## decomposition of surface-bound H2O2 to surface-bound OOH and hydrogen adatom on Rh(111)
harmonic transition-state theory on rev-vdW-DF2 results
remark: this method missed its lab check on barriers; only an estimate, as no saddle converged; further bonds break past the saddle
base-10 logarithm of the forward reaction rate constant in s⁻¹ at 200 °C: 9.1
base-10 logarithm of the forward reaction rate constant in s⁻¹ at 300 °C: 9.6
base-10 logarithm of the forward reaction rate constant in s⁻¹ at 400 °C: 10.0
log10 of the reaction probability per incident gas molecule at 300 °C: -0.7

## decomposition of surface-bound CH3CC to surface-bound CH2CC and hydrogen adatom on Ru(10-11)
harmonic transition-state theory on optB88-vdW//rev-vdW-DF2 results
remark: the same calculation in rev-vdW-DF2 missed its lab check on barriers
base-10 logarithm of the forward reaction rate constant in s⁻¹ at 200 °C: 5.7
base-10 logarithm of the forward reaction rate constant in s⁻¹ at 300 °C: 6.9
base-10 logarithm of the forward reaction rate constant in s⁻¹ at 400 °C: 7.7
common logarithm of the rate constant of the back reaction in s⁻¹ per site, at 300 °C and unit coverages: 6.8

## the reaction HCO* → CH* + O* on Co/Si-terminated CoSi(100)
harmonic transition-state theory on optB88-vdW//rev-vdW-DF2 results
remark: the same calculation in rev-vdW-DF2 missed its lab check on barriers
base-10 logarithm of the forward reaction rate constant in s⁻¹ at 200 °C: 4.2
base-10 logarithm of the forward reaction rate constant in s⁻¹ at 300 °C: 5.7
base-10 logarithm of the forward reaction rate constant in s⁻¹ at 400 °C: 6.7
common logarithm of the rate constant of the back reaction in s⁻¹ per site, at 300 °C and unit coverages: 1.6

## the reaction N2H4* → 2 NH2* on Ir(211)
harmonic transition-state theory on rev-vdW-DF2 results
remark: this method missed its lab check on barriers
base-10 logarithm of the forward reaction rate constant in s⁻¹ at 200 °C: 12.2
base-10 logarithm of the forward reaction rate constant in s⁻¹ at 300 °C: 12.4
base-10 logarithm of the forward reaction rate constant in s⁻¹ at 400 °C: 12.6
common logarithm of the rate constant of the back reaction in s⁻¹ per site, at 300 °C and unit coverages: -9.3
log10 of the reaction probability per incident gas molecule at 300 °C: 0.0

## reaction MoH(EtCp)* → MoH* + (EtCp)* on Mo(110)
harmonic transition-state theory on rev-vdW-DF2 results
remark: this method missed its lab check on barriers; the saddle has no imaginary mode on a rigid slab
base-10 logarithm of the forward reaction rate constant in s⁻¹ at 200 °C: 7.6
base-10 logarithm of the forward reaction rate constant in s⁻¹ at 300 °C: 8.6
base-10 logarithm of the forward reaction rate constant in s⁻¹ at 400 °C: 9.3
common logarithm of the rate constant of the back reaction in s⁻¹ per site, at 300 °C and unit coverages: 10.2

## dissociation of adsorbed CNH2 into adsorbed CNH and H on Si/Ti-terminated C54 TiSi2(131) (a < b < c setting)
harmonic transition-state theory on RPBE//rev-vdW-DF2 results
base-10 logarithm of the forward reaction rate constant in s⁻¹ at 200 °C: 1.0
base-10 logarithm of the forward reaction rate constant in s⁻¹ at 300 °C: 3.1
base-10 logarithm of the forward reaction rate constant in s⁻¹ at 400 °C: 4.6
common logarithm of the rate constant of the back reaction in s⁻¹ per site, at 300 °C and unit coverages: 4.6

## Si(CH3)3(a) → Si(CH3)2(a) + CH3(a), θ-CuAl2(001), Al termination
harmonic transition-state theory on r2SCAN+rVV10//rev-vdW-DF2 results
remark: the same calculation in rev-vdW-DF2 missed its lab check on barriers
base-10 logarithm of the forward reaction rate constant in s⁻¹ at 200 °C: 2.5
base-10 logarithm of the forward reaction rate constant in s⁻¹ at 300 °C: 4.2
base-10 logarithm of the forward reaction rate constant in s⁻¹ at 400 °C: 5.5
common logarithm of the rate constant of the back reaction in s⁻¹ per site, at 300 °C and unit coverages: 2.2

## decomposition of surface-bound WO2Br to surface-bound WOBr and oxygen adatom on W(110)
harmonic transition-state theory on rev-vdW-DF2 results
remark: this method missed its lab check on barriers
base-10 logarithm of the forward reaction rate constant in s⁻¹ at 200 °C: 11.1
base-10 logarithm of the forward reaction rate constant in s⁻¹ at 300 °C: 11.4
base-10 logarithm of the forward reaction rate constant in s⁻¹ at 400 °C: 11.7
common logarithm of the rate constant of the back reaction in s⁻¹ per site, at 300 °C and unit coverages: 3.3